compound & space group & method & result \\
\hline
Zr$_{3}$Co$_{6}$P$_{5}$ & Pmmn & r²SCAN & μ$_{0M}$ 0.042 T; spin polarization at E$_{F}$ 12 % \\
ScTi$_{2}$Al$_{3}$ & Imma & r²SCAN & shear elastic modulus 68.6 GPa; E 168 GPa; Poisson's ratio (μ) 0.22; density 3.57 g/cm³; incompressibility K 101 GPa; A$_{U}$ 0.87 \\
BaYCuSi3 & Fmmm & r²SCAN & lightness (L*) 72; colour parameter a* 0.00; CIELAB yellow-blue coordinate b* -1; CIE 1976 a,b chroma 2 \\
ZrRhZnIn & F-43m & r²SCAN & DOS(E$_{F}$) 0.38 per eV per atom \\